Simulation summary

At the r²SCAN+rVV10 level, the reaction PH2(tBu) → PH(tBu)* + H* (PH2(tBu) = (tert-butyl)phosphine) on H-passivated Ge(100)-2×1 with each dimer atom bonded to one H (A = 1.28 nm² per cell) shows a length of the new P-Ge bond in the product of 2.34 Å and a length of the new H-Ge bond in the product of 1.53 Å.
According to transition-state theory on rev-vdW-DF2//r²SCAN+rVV10, tetrakis(dimethylamido)hafnium adsorbed on a full inhibitor layer of aniline (bound by aniline → C6H6N* + ½ H2; 3.7 per nm²) on Cu(110) (clean surface) (cell footprint 1.08 nm², gas pressure set to 10 Pa) (remark: not checked against measurements; with estimated vibrations) has a log10 of the equilibrium fractional coverage by the intact molecule, ignoring reactions (250 °C) of -9.8.
According to transition-state theory on HSE06-D3(BJ)//r²SCAN+rVV10, the reaction O-H* + Mo(PhEt)2 → O-Mo(PhEt)(PhEt·H)* (Mo(PhEt)2 = bis(ethylbenzene)molybdenum) on dried amorphous SiO2, with strained, exposed Si and 1.4 free OH per nm² (1.45 nm² cell, gas at 10 Pa) (remark: r2SCAN+rVV10 missed its lab check on sticking probabilities; a lower path may exist; one patch of a glass that a learned potential made; the product can fall back, so it assumes a further step that takes 1 s; the slab has a lower form; with estimated vibrations) has a log10 of the net rate per site in s⁻¹, ignoring competing reactions (150 °C) of -9.5, a log10 of the net rate per site in s⁻¹, ignoring competing reactions (250 °C) of -10.1, a log10 of the net rate per site in s⁻¹, ignoring competing reactions (350 °C) of -10.7 and a log10 of the net rate per site in s⁻¹, ignoring competing reactions (450 °C) of -11.2.
According to transition-state theory on r²SCAN+rVV10, HfCl4 adsorbed on a full inhibitor layer of acetone (bound by acetone → C3H5O* + ½ H2; 4.4 per nm²) on bare Ru(0001) (1.57 nm² cell, gas at 10 Pa) (remark: not checked against measurements; it binds more strongly between the inhibitors; rates may be too high at low temperature; the inhibitors move aside, over an unknown barrier; with estimated vibrations) has a log10 of the equilibrium fractional coverage by the intact molecule, ignoring reactions (250 °C) of -7.3.
At the RPBE//r²SCAN+rVV10 level, the reaction C3H9Si* → CH3* + C2H6Si* at a full inhibitor layer of (diethylamino)trimethylsilane (bound by SiMe3(NEt2) → C4H10N* + SiC3H9*; 1.3 per nm²) on Mo(110) (clean surface) (A = 1.54 nm² per cell) (remark: r2SCAN+rVV10 missed its lab check on layers' densities and losses) shows an activation barrier of 0.51 eV.
According to optB88-vdW//r²SCAN+rVV10, the reaction O-[C2H6ClSi]* + Hf(NMe2)4 → O-Hf(NMe2)3* + [C2H6ClSi]NMe2 (Hf(NMe2)4 = tetrakis(dimethylamido)hafnium) at a full inhibitor layer of dichlorodimethylsilane (bound by SiMe2Cl2 + H* → SiC2H6Cl* + HCl; 3.3 per nm²), less one molecule per cell, on a-HfO2 (6.7 OH/nm²) (A = 1.19 nm² per cell) (remark: not checked against measurements; an unconfirmed saddle; one patch of a glass that a learned potential made) has a transition-state energy (relative to the separated reactants) of 0.71 eV and an activation barrier (from the adsorbed state) of 1.70 eV.
According to optB88-vdW//r²SCAN+rVV10, the reaction AlHMe2 → C2H6Al* + H* (by C-H scission, on the surface's metal atoms; AlHMe2 = hydridodimethylaluminium) at a full inhibitor layer of aniline (bound by aniline → C6H6N* + ½ H2; 4.5 per nm²), less one molecule per cell, on bare TiN(100) surface (A = 1.78 nm² per cell) (remark: not checked against measurements) has a transition-state energy (relative to the separated reactants) of 0.49 eV, an activation barrier (from the adsorbed state) of 2.32 eV, a shift of the transition-state energy by the inhibitor (inhibited less uninhibited surface, each at its best site) of 0.96 eV and a reaction energy (from the separated reactants to the adsorbed products) of -0.65 eV.
At the transition-state theory on optB88-vdW//r²SCAN+rVV10 level, the reaction O-H* + Ru(EtCp)2 → O-Ru(EtCp)* + EtCpH (Ru(EtCp)2 = bis(ethylcyclopentadienyl)ruthenium) at a full inhibitor layer of 3-hexyne (bound by hexyne + H* → C6H11*; 2.7 per nm²), less one molecule per cell, on native oxide of tungsten, modeled as amorphous WO3 with 4.1 OH per nm² (cell footprint 1.46 nm², gas pressure set to 10 Pa) (remark: not checked against measurements; from a constrained structure, not a true saddle; one patch of a glass that a learned potential made; the separated products may be too high; with estimated vibrations) shows a log10 of the net rate per site in s⁻¹, ignoring competing reactions (150 °C) of -11.8, a log10 of the net rate per site in s⁻¹, ignoring competing reactions (250 °C) of -9.5 and a log10 of the net rate per site in s⁻¹, ignoring competing reactions (350 °C) of -8.2.
According to r²SCAN+rVV10, the reaction C4H10O3P* + H2 → BuPO3H2 + H* at a full inhibitor layer of butylphosphonic acid (bound by BuPO3H2 → PC4H10O3* + ½ H2; 5.4 per nm²) on Co(0001) (clean surface) (A = 1.47 nm² per cell) has a H-O distance at the transition state (a bond that the reaction forms) of 1.20 Å, a H-H distance at the transition state (a bond that the reaction breaks) of 1.09 Å, a O-Co distance at the transition state (a bond that the reaction breaks, shorter of two) of 2.05 Å, a O-Co distance at the transition state (a bond that the reaction breaks, longer of two) of 2.21 Å, a lower bound on the transition state's imaginary frequency of 986 cm-1 and a zero-point correction to the transition-state energy (relative to the separated reactants) of 0.05 eV.
At the r²SCAN+rVV10 level, the reaction SiMe2(tBu)(NMe2) → C8H20NSi* + H* (by C-H scission; SiMe2(tBu)(NMe2) = (tert-butyl)(dimethylamino)dimethylsilane) on W(110) (clean surface) (A = 1.13 nm² per cell) shows a C-H distance at the transition state (a bond that the reaction breaks) of 1.37 Å, a lower bound on the transition state's imaginary frequency of 900 cm-1 and a zero-point correction to the transition-state energy (relative to the separated reactants) of -0.12 eV.
At the transition-state theory on ωB97M-V//r²SCAN+rVV10 level, the reaction HfCl4 → HfCl3* + Cl* at a full inhibitor layer of aniline (bound by aniline → C6H6N* + H*; 2.7 per nm²), less one molecule per cell, on bare amorphous Al2O3 (1.11 nm² cell, gas at 10 Pa) (remark: not checked against measurements; one patch of a glass that a learned potential made; the product can fall back, so it assumes a further step that takes 1 s; with estimated vibrations) shows a log10 of the net rate per site in s⁻¹, ignoring competing reactions (150 °C) of 0.1, a log10 of the net rate per site in s⁻¹, ignoring competing reactions (250 °C) of 0.3 and a log10 of the net rate per site in s⁻¹, ignoring competing reactions (350 °C) of 0.3.
At the r²SCAN+rVV10 level, an inhibitor layer of ethanol (bound by EtOH → C2H5O* + ½ H2) on bare TaN(100), cubic phase, distorted (1.54 nm² surface unit cell, packing density 0.6 molecules/nm²) (remark: its electronic state is in doubt) shows a fraction of the surface covered by the molecules' van der Waals spheres of 0.12, a diameter of the widest opening of 12.3 Å and a mean height of the molecules' top atoms above the surface of 3.5 Å.
According to r²SCAN+rVV10, the reaction [C2H3O2]* + Ru(tmm)(CO)3 → [C2H3O2]Ru(tmm)(CO)2* + CO (Ru(tmm)(CO)3 = tricarbonyl(trimethylenemethane)ruthenium) at a full inhibitor layer of acetic acid (bound by AcOH → C2H3O2* + ½ H2; 7.2 per nm²), less one molecule per cell, on Pt(111) (clean surface) (A = 1.67 nm² per cell) (remark: not checked against measurements; an unconfirmed saddle) has a transition-state energy (relative to the separated reactants) of 1.63 eV.
According to transition-state theory on HSE06-D3(BJ)//r²SCAN+rVV10, the reaction Mo(CO)6 → Mo(CO)5* + CO on silicon (100)-(2×1) surface in which every dimer carries one NH2 group and one hydrogen atom (NH2 always on the same side of the row) (cell footprint 1.18 nm², gas pressure set to 10 Pa) (remark: r2SCAN+rVV10 missed its lab check on sticking probabilities) has a log10 of the net rate per site in s⁻¹, ignoring competing reactions (150 °C) of -10.6, a log10 of the net rate per site in s⁻¹, ignoring competing reactions (250 °C) of -8.6, a log10 of the net rate per site in s⁻¹, ignoring competing reactions (350 °C) of -7.2 and a log10 of the net rate per site in s⁻¹, ignoring competing reactions (450 °C) of -6.2.
According to transition-state theory on HSE06-D3(BJ)//r²SCAN+rVV10, Mo(CO)6 adsorbed on a full inhibitor layer of octylphosphonic acid (bound by OctPO3H2 + NH2* → PC8H18O3* + NH3; 4.3 per nm²) on amorphous Si3N4 with surface densities of 4.3 NH2 and 4.3 NH per nm² (A = 1.16 nm² per cell) (remark: not checked against measurements; one patch of a glass that a learned potential made; the slab has a lower form; with estimated vibrations) has a Arrhenius activation energy of molecular desorption (250 °C) of 0.41 eV, a log10 of the rate constant of molecular desorption in s⁻¹ (150 °C) of 11.6 and a log10 of the rate constant of molecular desorption in s⁻¹ (250 °C) of 12.5.
According to transition-state theory on rev-vdW-DF2//r²SCAN+rVV10, H2 adsorbed on a full inhibitor layer of bis(dimethylamino)dimethylsilane (bound by SiMe2(NMe2)2 + H* → SiC4H12N* + C2H7N; 2.8 per nm²) on native oxide of Co metal (wurtzite CoO(0001) model, 5.7 bridging OH groups per nm²) (A = 1.40 nm² per cell) (remark: r2SCAN+rVV10 missed its lab check on layers' densities and losses; this method nearly closes the oxide's gap) has a log10 of the rate constant of molecular desorption in s⁻¹ (150 °C) of 11.9, a log10 of the rate constant of molecular desorption in s⁻¹ (250 °C) of 11.9, a log10 of the rate constant of molecular desorption in s⁻¹ (350 °C) of 11.8 and a log10 of the rate constant of molecular desorption in s⁻¹ (450 °C) of 11.8.